Within r2SCAN, ScNiGa3 in Pnma, orthorhombic is found to have a mean Bader charge (Sc) of 1.51 e, a mean Bader charge (Ni) of -0.78 e and a mean Bader charge (Ga) of -0.24 e.
Sc4NiGe3 in Pmm2, orthorhombic was studied in r2SCAN, where its mean Bader charge (Sc) equals 1.50 e, its mean Bader charge (Ni) equals -1.51 e and its mean Bader charge (Ge) equals -1.50 e.
KGe in I41/acd was studied in r2SCAN, where its electron density of states mass equals 0.91 m_e, its effective density of conduction states at 300 K equals 2.2e+19 per cm³, its distance to the next conduction band equals 0.00 eV, its hole mass equals 0.92 m_e, its hole density of states mass equals 0.78 m_e and its effective density of valence states at 300 K equals 1.7e+19 per cm³.
Within r2SCAN, LaRu2Ge2 in I4/mmm is found to have a resistivity times mean free path along worst axis of 26.9 ×10⁻¹⁶ Ω m².
Dy2CuB8O16 in P21/c, monoclinic was studied in r²SCAN shifted to the HSE06 gap, where its refractive index at long wavelengths equals 1.66, its electronic permittivity equals 2.76, its refractive index at 589 nm equals 1.67, its birefringence at long wavelengths equals 0.072, its birefringence at 589 nm equals 0.077 and its Abbe number equals 81.
Within r2SCAN, Y3Ni7Zn2 in R-3m, rhombohedral is found to have an interband ε2 (3 eV) of 12 and an interband ε2 (5 eV) of 6.4.
RaCN2 in R-3m was studied in r2SCAN, where its electron density of states mass equals 0.53 m_e, its effective density of conduction states at 300 K equals 9.5e+18 per cm³, its distance to the next conduction band equals 3.12 eV, its hole mass equals 1.4 m_e, its hole density of states mass equals 4.4 m_e and its effective density of valence states at 300 K equals 2.3e+20 per cm³.
Within r2SCAN, Rh4Sn3P in Pm, monoclinic is found to have a shear modulus of 46.2 GPa, a Young's modulus of 125 GPa, a Poisson ratio of 0.35, a density of 9.50 g/cm³, a hydrostatic bulk modulus of 131 GPa and a universal anisotropy index of 2.3.
Within r2SCAN, ordered SrPt2In0.5Al1.5 in P-4m2, tetragonal is found to have an energy of formation of -0.99 eV per atom.
Within r²SCAN+rVV10, FrRbNaSb in P-3m1, trigonal is found to have an energy above hull of 4 meV/atom, a density of 4.29 g/cm³ and a formation energy with spin-orbit coupling of -0.539 eV/atom.
Within r²SCAN with spin–orbit coupling, TlBiSnS3 in P21/m is found to have a valence spin splitting of 0.00 meV, a valence spin splitting coefficient α of 0.00 eV Å, a conduction spin splitting of 0.00 meV and a conduction spin splitting coefficient α of 0.00 eV Å.
ZnVF5 in P21/c, monoclinic was studied in r²SCAN+U shifted to the HSE06 gap, where its refractive index at 589 nm (along c) equals 1.51, its refractive index at 589 nm (perpendicular to the bc plane) equals 1.57 and its refractive index at 589 nm (along b) equals 1.58.
Within r2SCAN, Rh2IrPd in R-3m, rhombohedral is found to have a states at the Fermi level per eV per atom of its element (Rh 4d) of 1.29, a states at the Fermi level per eV per atom of its element (Ir 5d) of 1.08 and a states at the Fermi level per eV per atom of its element (Pd 4d) of 0.94.
Within r2SCAN, Na2RhNpSe4 in P2/m, monoclinic is found to have a net moment of 0.00 μB per atom.
Within r2SCAN, URuSb in P-62m is found to have a volume of 21.1 Å³ per atom.
CaScPt2Ga2 in P-3m1, trigonal was studied in r2SCAN, where its width of hyperbolic range equals 0.19 eV and its mean interband ε2 from 800 to 2500 nm equals 17.
Within r2SCAN, La4Y3ScS8 in R-3m, rhombohedral is found to have a shear modulus of 46.2 GPa, a Young's modulus of 118 GPa, a Poisson ratio of 0.28, a density of 5.12 g/cm³, a hydrostatic bulk modulus of 90.6 GPa and a universal anisotropy index of 2.2.
Within r²SCAN+rVV10, Fr2AmCl8 in C2/m, monoclinic is found to have a net moment of 0.00 μB per atom.
La5Ge2Bi in I4/mcm, tetragonal was studied in r2SCAN, where its net moment equals 0.46 μB per atom.
Pt12AuIn3 in P4/mmm was studied in r2SCAN, where its width of hyperbolic range equals 0.00 eV and its mean interband ε2 from 800 to 2500 nm equals 52.
VPt6Ga in P4/mmm, tetragonal was studied in r2SCAN, where its sizes of spin moments (with spin-orbit coupling, V) equals 1.36 μB.
NdIrP in I41md was studied in r2SCAN, where its permittivity at 633 nm (ε1) equals 3.3 and its permittivity at 633 nm (ε2) equals 17.
ordered Cs0.5Rb1.5KAs in P3m1, trigonal was studied in r²SCAN+rVV10 shifted to the HSE06 gap, where its refractive index at long wavelengths equals 2.59, its electronic permittivity equals 6.69, its refractive index at 589 nm equals 2.79, its birefringence at long wavelengths equals 0.134, its birefringence at 589 nm equals 1.065 and its onset of direct absorption at 1 per μm equals 0.88 eV.
Within r²SCAN+U, Gd2Cu(SO4)2(TeO3)2 in P-1 is found to have an other spins edge below the valence band top of 0.14 eV and an other spins edge above the conduction band bottom of 1.97 eV.